DFT results

A Mn atom occupying a Ga lattice site next to a Sc atom occupying a Ga lattice site in wurtzite gallium(III) nitride (P63mc, hexagonal) (charge -1, spin 5/2, about Cs symmetry, nucleus: Ga with 4 N at 1.91 to 1.97 Å, 3.17 Å from the atom with the most spin) was studied in r2SCAN on HSE06 geometries (remark: the isotropic part lacks core polarization; in a test radical the isotropic part was over 25% off the all-electron value), where its A_iso(⁶⁹Ga) equals 9.70 MHz and its anisotropic part (A∥ − a_iso)/2 of the ⁶⁹Ga hyperfine interaction equals 0.60 MHz. A Be atom occupying a Ga lattice site next to a Ca atom occupying a Ga lattice site in β-gallium(III) oxide (C2/m, monoclinic) (charge -1, spin 1/2, on the Ga site with 4 O at a mean 1.84 Å and the Ga site with 6 O at a mean 2.00 Å, about C1 symmetry, nucleus: Ga with 6 O at 1.92 to 2.06 Å, 2.06 Å from the atom with the most spin) was studied in PBEsol on HSE06 geometries (remark: the isotropic part lacks core polarization), where its A_iso(⁶⁹Ga) equals -46.3 MHz and its anisotropic part (A∥ − a_iso)/2 of the ⁶⁹Ga hyperfine interaction equals 0.49 MHz. An interstitial Ta atom in ZB gallium(III) arsenide (charge +2, spin 3/2, about Td symmetry, nucleus: Ga with 4 As at 2.44 to 2.48 Å, 4.72 Å from the atom with the most spin, mean of 12 alike) was studied in PBEsol on HSE06 geometries (remark: the isotropic part lacks core polarization), where its A_iso(⁶⁹Ga) equals 11.6 MHz and its anisotropic part (A∥ − a_iso)/2 of the ⁶⁹Ga hyperfine interaction equals 0.56 MHz.